First-principles data

Rb3TaSe2Po2 [Fmm2]
functional: PBEsol
electron effective mass: 0.90 m_e

chalcopyrite BeGeAs$_{2}$
functional: PET-OMAD-S (machine-learned potential)
directionally averaged lattice thermal conductivity κ$_{L}$ at room temperature: 35.86 W/mK
lattice thermal conductivity κ$_{⊥}$ (normal to c) at room temperature: 36.11 W/mK
c-axis lattice thermal conductivity at room temperature: 35.36 W/mK
average κ$_{L}$ at room temperature (isotopically pure): 37.24 W/mK

NaAg2Cl3 [Immm]
functional: r2SCAN
remark: without LO-TO splitting
ω$_{max}$(Γ): 251 cm^-1

GaLi$_{2}$NaI$_{4}$ [I4/mmm, no. 139]
functional: HSE03
calculated E$_{gap}$: 2.2 eV

CdTi$_{2}$ [C2/m, no. 12]
functional: MS-B86bl
remark: doubtful: the average over energy may be far from the value at the Fermi level itself, and can even change the other way
average DOS within approximately ±0.4 eV of the Fermi level: 0.791 states/eV per atom

ZrCaB$_{4}$ [P6/mmm, no. 191]
functional: BEEF-vdW
remark: without LO-TO splitting
ω$_{max}$(Γ): 737 cm^-1

Zr$_{2}$GeSnO$_{8}$ [I-4, no. 82]
functional: DD-RSH-CAM
calculated smallest valence-to-conduction band gap at the same k-point: 6.625 eV

YSc2In2N5 [Imm2]
functional: PBEsol
remark: doubtful
mean electronic dielectric constant ε$_{∞}$: 9.502
directionally averaged lattice thermal conductivity κ$_{L}$ at room temperature: 7.598 W/mK
average κ$_{L}$ at room temperature (isotopically pure): 7.600 W/mK
zero-frequency electronic refractive index (directional average): 3.083

Rb$_{2}$FrBr$_{3}$ [P-3m1, no. 164]
functional: r2SCAN
average volume per atom: 45 Å3/atom

ordered MgS$_{0.2}$Se$_{0.8}$ [I4/mmm, no. 139], under biaxial strain of +0.75% in the (001) plane
functional: BLYP
energy relative to the unstrained structure: 0.891 meV per atom
direction-averaged in-plane stress σ$_{ip}$ (positive for tension): 0.852 GPa

ramsdellite-type titanium dioxide
functional: HISS
calculated E$_{gap}$: 4.9 eV
experiment: TiO2 (phase not stated): band gap 3.1 eV (approximate)

Cs2MgBrClI2 [Immm]
functional: PET-MAD-S 1.6+D3(BJ) (machine-learned potential)
arithmetic mean of the Voigt and Reuss shear moduli: 6.96 GPa
Hill Young's modulus E$_{H}$: 18.49 GPa
Poisson's ratio (Voigt–Reuss–Hill average): 0.327
v$_{L}$ (polycrystal): 2.560 km s⁻¹
speed of sound (shear waves, polycrystal): 1.297 km s⁻¹
Debye temperature (elastic): 129.0 K

TaVGa [Imma], +1% biaxial strain in the (100) plane
functional: MACE-MPA-0 (machine-learned potential)
average volume per atom: 15 Å3/atom

Cr$_{5}$TiSe$_{6}$ [P-31m, no. 162]
functional: PBEsol+SOC
remark: doubtful
calculated E$_{gap}$: 0.0 eV

CdBeSe$_{2}$ [P-4m2, no. 115], under biaxial strain of +0.5% in the (001) plane
functional: WC
average volume per atom: 22 Å3/atom

Mn$_{4}$Fe [I4/m, no. 87]
functional: SevenNet-0 (machine-learned potential)
remark: not the ground state; without LO-TO splitting
ω$_{max}$(Γ): 265 cm^-1

SnSi$_{2}$ [Imm2, no. 44]
functional: HSE06
calculated E$_{gap}$: 0.8 eV

RhMg$_{2}$Sr [R3m, no. 160]
functional: r2SCAN
calculated E$_{gap}$: 0.0 eV

AlZn$_{2}$AgTe$_{4}$ [I-42m, no. 121]
functional: r2SCAN
electron effective mass: 0.13 m_e

TbSCl [P4/nmm]
functional: HSE06
calculated E$_{gap}$: 0.0 eV

In$_{2}$CuLiTe$_{3}$Se [Cm, no. 8]
functional: PBEsol
speed of sound (shear waves, polycrystal): 1.718 km s⁻¹
Debye temperature (elastic): 186.1 K

Ba$_{4}$Ge$_{2}$SeS$_{7}$ [P1, no. 1]
functional: r2SCAN+D3(BJ)-ATM
mean electronic dielectric constant ε$_{∞}$: 4.685
zero-frequency electronic refractive index (directional average): 2.165

AgAuSn [R-3m]
functional: WC
average DOS within approximately ±0.2 eV of the Fermi level: 0.314 states/eV per atom

Al$_{4}$Ir$_{5}$Hf [P4/mmm, no. 123]
functional: LDA
remark: doubtful: it includes the strain energy of another functional's geometry
formation enthalpy: -1.0 eV atom⁻¹

CdI2-type hafnium disulfide, uniaxially strained by +1% along [1-100]
functional: HSE06+D3(BJ)
calculated smallest valence-to-conduction band gap at the same k-point: 2.780 eV

Mg2Cd2Zn2SO5 [C2]
functional: HSE06
calculated E$_{gap}$: 1.9 eV

NiRu$_{5}$ [P-6m2, no. 187]
functional: MACE-MPA-0 (machine-learned potential)
wavenumber of the lowest-lying optical phonon at the Brillouin zone centre (negative if imaginary): 81.60 cm^-1

Al$_{5}$N$_{2}$P$_{2}$As [R3m, no. 160]
functional: optB88-vdW
remark: doubtful: it includes the strain energy of another functional's geometry
formation enthalpy: -0.7 eV atom⁻¹

CdHg3TeSSe2 [Amm2]
functional: r2SCAN
calculated E$_{gap}$: 0.0 eV

indium vanadate (InVO$_{4}$) [I4$_{1}$/amd, no. 141]
functional: r2SCAN+D3(BJ)-ATM
mean electronic dielectric constant ε$_{∞}$: 4.441
zero-frequency electronic refractive index (directional average): 2.107
birefringence (n$_{e}$ − n$_{o}$): 0.137

Zr$_{2}$Ge [I4/mcm, no. 140]
functional: r2SCAN
remark: doubtful: two programs disagree under PBEsol
phonon resistivity ρ$_{ph}$ perpendicular to c at room temperature: 33.91 μΩ-cm
phonon-limited electrical resistivity ρ$_{c}$ at room temperature: 12.21 μΩ-cm
EPC constant λ: 0.248

ordered Cd$_{0.75}$Zn$_{0.25}$S [P-4m2, no. 115]
functional: PET-MAD-S 1.6 (machine-learned potential)
formation enthalpy: -0.9 eV atom⁻¹